Calculated properties

| formula | symmetry | case | functional | result |
|---|---|---|---|---|
| Zr6CdGa | Pm-3 | - | WC | computed Eg 0.00 eV |
| In2Ga5Sb7 (indium gallium antimonide) | I-4m2 | - | HSE | computed lowest direct bandgap 0.494 eV |
| RbCsH2I4 | I422 | - | WC | atomic volume 39.4 Å3/atom |
| BeCd2ZnSe4 (beryllium cadmium zinc selenide) | R3m | - | PET-OMAD-S (machine-learned potential) | frequency of the lowest Γ-point optical mode (negative values denote imaginary frequencies) 28.16 cm⁻¹; Tr(κL)/3 at 300 K 3.826 W/(m·K); κL (⊥ c, 300 K) 4.586 W/(m·K); κph ∥ c at 300 K 2.306 W/(m·K); direction-averaged lattice contribution to the thermal conductivity at 300 K with every element isotopically pure 3.916 W/(m·K) |
| D022 Ni3Ta | I4/mmm | (001) in-plane biaxial strain of -1.2% | LDA+SOC | average DOS within approximately ±0.2 eV of the Fermi level 0.365 states/eV per atom; mean Fermi speed 4.405 10⁵ m/s |
| NaSrAlF6 (sodium strontium aluminum fluoride) | P312 | - | MS-PBEl | effective mass of electrons 0.57 m₀ |
| intermetallic MgYAuGa | F-43m | - | HSE | enthalpy of formation -0.66 eV per atom |
| SnAgCuBeTe4 | I-4 | - | r²SCAN | atomic volume 28.6 Å3/atom |
| ZrCdRbCsO4 | I-4 | - | MACE-MPA-0 (machine-learned potential) | elastic tensor component C44 8.62 GPa; largest normal-mode wavenumber at the simulation cell's Brillouin-zone center 706.1 cm⁻¹; Poisson's ratio (Voigt–Reuss–Hill average) 0.386; longitudinal sound speed in the polycrystalline material 3.106 km s⁻¹; polycrystalline shear wave velocity 1.337 km s⁻¹; θD^el 158.6 K |
| intermetallic WPtCu | P-6m2 | in the unit cell of NbPtCu | DFT-LDA | computed Eg 0.00 eV |
| Zn2CdHgSe4 (zinc cadmium mercury selenide) | I-42m | - | MS-PBEl | atomic volume 26.2 Å3/atom |
| MgPbP2 (magnesium lead phosphide) | I-42d | - | GAM | effective mass of electrons 0.10 m₀ |